Simulation summary

rubidium iodate (RbIO3) [R3m] was studied in DFT (r2SCAN), where its ⟨ħω_LO⟩ equals 31 meV.